First-principles data

| formula | space group | system | theory | remark | result |
|---|---|---|---|---|---|
| 4H-SiC | - | B replacing Si (BSi), most stable configuration of each charge state | HSEsol | not checked against measurements | V_rel (q = 0) -4.6 Å³; rate of change of formation energy with (001) in-plane biaxial tensile strain at charge 0 119 meV/%; strain sensitivity of the defect formation energy under [100] uniaxial tensile stress, signed minimum over orientations (q = 0) 42 meV/%; dE_f/dε for uniaxial stress ∥ [100] (ε > 0 in tension, q = 0, max. over orientations) 56 meV/% |
| theta-Al₂O₃ | C2/m | vacancy–Si complex (VO–SiAl), most stable configuration of each charge state | r2SCAN meta-GGA | not checked against measurements | relaxation volume for q = -1, EF at the VBM 0.1 Å³; defect relaxation volume in charge state -1 at EF = E_CBM -7.1 Å³; dE_f/dε_∥ ((001) biaxial strain, tension positive, charge state -1, EF = E_VBM) 6 meV/%; linear coefficient of E_f(ε) for uniaxial stress in the [100] direction, ε > 0 in tension, charge state -1, εF at the VBM -25 meV/% |
| monoclinic HfO₂ | P2₁/c | Cu–N complex (Cuᵢ–N_O), most stable configuration of each charge state | DD-r2SCAN | not checked against measurements | relaxation volume for q = +1, EF at the VBM 7.4 Å³; defect relaxation volume in charge state +1 at EF = E_CBM 8.6 Å³ |
| β-Ga₂O₃ | - | H–Mg complex (Hᵢ–Mg_Ga), most stable configuration of each charge state | HSEsol | not checked against measurements | relaxation volume for q = +1, EF at the VBM 5.3 Å³; defect relaxation volume in charge state +1 at EF = E_CBM 12.4 Å³ |
| BN | F-43m | interstitial H, in the lowest form on its migration path | r2SCAN meta-GGA | not checked against measurements | relaxation volume for q = +1, EF at the VBM 4.3 Å³; defect relaxation volume in charge state +1 at EF = E_CBM 4.8 Å³ |
| cubic Si | Fd3̄m | substitutional B solute on the Si site at a coherent (111) twin boundary, defect charge 0, associated charge carrier included, high-doping limit | r2SCAN (VASP) | - | relaxation volume far from the fault -18.1 Å³ |
| periclase (MgO) | - | oxygen–magnesium divacancy (VO–VMg), most stable configuration of each charge state | DD-r2SCAN | not checked against measurements | relaxation volume for q = -1, EF at the VBM 3.3 Å³; defect relaxation volume in charge state -1 at EF = E_CBM -7.1 Å³ |
| θ-TaN | - | Au replacing Ta (AuTa) | r2SCAN meta-GGA | not checked against measurements | relaxation volume ΔV_rel 3.6 Å³; slope of the defect formation energy versus biaxial strain in the (001) plane (tensile positive) -213 meV/%; strain coefficient of the formation energy for uniaxial stress along [100], tension positive -76 meV/% |
| cassiterite (SnO₂) | - | N–F complex (NO–FO), most stable configuration of each charge state | r2SCAN meta-GGA | not checked against measurements | V_rel (q = 0) 3.6 Å³; rate of change of formation energy with (001) in-plane biaxial tensile strain at charge 0 -48 meV/%; formation energy change per unit tensile strain under [100] uniaxial stress, defect charge 0 -10 meV/% |
| monoclinic ZrO2 | P21/c | interstitial F next to interstitial H, in its lowest form at each charge | r2SCAN meta-GGA | not checked against measurements | relaxation volume for q = +1, EF at the VBM 0.6 Å³; defect relaxation volume in charge state +1 at EF = E_CBM 0.7 Å³ |
| tetragonal Al₂Cu | I4/mcm | interstitial F atom (Fᵢ) | r2SCAN meta-GGA | - | relaxation volume in a 192-site supercell 12.8 Å³; minimum interatomic distance between the defect atom and Al 1.77 Å; Bader charge of the F defect atom -1.06 e |
| quartz (SiO₂) | P3₂21 | Tc replacing Si (TcSi), most stable configuration of each charge state | DD-r2SCAN | not checked against measurements | relaxation volume for q = +1, EF at the VBM 3.3 Å³; defect relaxation volume in charge state +1 at EF = E_CBM 24.0 Å³ |
| β-Si3N4 | P63/m | interstitial Hf, in the lowest form on its migration path | DFT (PBEsol) | not checked against measurements | relaxation volume for q = +2, EF at the VBM 4.6 Å³; defect relaxation volume in charge state +2 at EF = E_CBM 8.8 Å³ |
| zinc-blende SiGe | F-43m | interstitial H next to interstitial O, an ordered alloy, in its lowest form at each charge | DD-r2SCAN | not checked against measurements | relaxation volume for q = -1, EF at the VBM 11.6 Å³; defect relaxation volume in charge state -1 at EF = E_CBM 14.2 Å³; biaxial strain coefficient of the defect formation energy ((001) plane, tensile positive), lowest value over all orientations, charge state -1, Fermi energy at the valence-band edge -84 meV/%; maximum dE_f/dε over defect orientations for biaxial tensile strain in the (001) plane, q = -1, EF at the VBM -76 meV/%; strain sensitivity of the defect formation energy under [110] uniaxial tensile stress, signed minimum over orientations (q = -1, Fermi level at VBM) -90 meV/%; formation energy change per unit tensile strain under [110] uniaxial stress, highest value over orientations, q = -1, EF at the valence band maximum 9 meV/% |
| wurtzite GaN | P6₃mc | Na replacing Ga (NaGa), most stable configuration of each charge state | HSE06 hybrid DFT | not checked against measurements | relaxation volume for q = -1, EF at the VBM 8.5 Å³; defect relaxation volume in charge state -1 at EF = E_CBM 2.4 Å³; dE_f/dε_∥ ((001) biaxial strain, tension positive, charge state -1, EF = E_VBM) -142 meV/%; strain sensitivity of the defect formation energy under [100] uniaxial tensile stress, signed minimum over orientations (q = -1, Fermi level at VBM) -63 meV/%; formation energy change per unit tensile strain under [100] uniaxial stress, highest value over orientations, q = -1, EF at the valence band maximum -41 meV/% |
| tetragonal GeO₂ | - | Zn replacing Ge (ZnGe), most stable configuration of each charge state | HSEsol | not checked against measurements | relaxation volume for q = -1, EF at the VBM 5.2 Å³; defect relaxation volume in charge state -1 at EF = E_CBM -3.1 Å³ |
| monoclinic ZnGaInO₄ | P2/m | interstitial F atom (Fᵢ), ordered cation arrangement, most stable geometry at each charge q | HSE06 hybrid DFT | the same atoms are lower as another defect; not checked against measurements | relaxation volume for q = +1, EF at the VBM 13.2 Å³; defect relaxation volume in charge state +1 at EF = E_CBM 16.9 Å³ |
| wurtzite AlN | - | C replacing Al (CAl), most stable configuration of each charge state | r2SCAN meta-GGA | not checked against measurements | relaxation volume for q = +1, EF at the VBM -12.1 Å³; defect relaxation volume in charge state +1 at EF = E_CBM -5.4 Å³; dE_f/dε_∥ ((001) biaxial strain, tension positive, charge state +1, EF = E_VBM) 343 meV/%; linear coefficient of E_f(ε) for uniaxial stress in the [100] direction, ε > 0 in tension, charge state +1, εF at the VBM 122 meV/% |
| trigonal Al₃Ni₂ | P3̄m1 | migration of the C interstitial, rate-limiting transition state for 3D diffusion, C with 2 Ni and 3 Al neighbors | r2SCAN meta-GGA | rough, from a coarse k-mesh | relaxation volume ΔV_rel 11.4 Å³ |
| cubic Mo₃Si | Pm3̄n | Si_Mo antisite paired with an Mo interstitial, most stable of the geometries considered | r2SCAN meta-GGA | - | relaxation volume in a 128-site supercell 20.6 Å³; QTAIM charge of the Si antisite atom -0.35 e; Bader charge of the Mo interstitial -0.20 e |
| Al | Fm-3m | Pd on Al's site | DFT (PBEsol) | this method missed its lab check | relaxation volume ΔV_rel -5.8 Å³; slope of the defect formation energy versus biaxial strain in the (111) plane (tensile positive) 33 meV/%; strain coefficient of the formation energy for uniaxial stress along [100], tension positive 9 meV/% |
| α-Ge | - | interstitial Ti atom (Tiᵢ), most stable configuration of each charge state | HSE06 hybrid DFT | - | relaxation volume for q = +1, EF at the VBM 13.0 Å³; defect relaxation volume in charge state +1 at EF = E_CBM 21.1 Å³; dE_f/dε_∥ ((001) biaxial strain, tension positive, charge state +1, EF = E_VBM) -77 meV/%; linear coefficient of E_f(ε) for uniaxial stress in the [110] direction, ε > 0 in tension, charge state +1, εF at the VBM -37 meV/% |
| cubic Ag | Fm3̄m | substitutional Pt dopant (PtAg) | r2SCAN meta-GGA | the same calculation in PBEsol missed its lab check | relaxation volume ΔV_rel -3.1 Å³; slope of the defect formation energy versus biaxial strain in the (111) plane (tensile positive) 22 meV/%; strain coefficient of the formation energy for uniaxial stress along [100], tension positive 3 meV/% |
| cubic Mo | Im3̄m | interstitial C atom (Cᵢ), most stable position, C coordination: 6 Mo | r2SCAN meta-GGA | rough, from a coarse k-mesh | relaxation volume ΔV_rel 8.1 Å³ |